{"formula": "BeCd3Te4", "sg": "P-43m, No. 215", "xc": "Hartree-Fock+SOC", "V/N [Å3/atom]": 34}
{"formula": "MgCu2PbTe4", "sg": "I-42m, No. 121", "xc": "HSE06 hybrid DFT", "V/N [Å3/atom]": 31}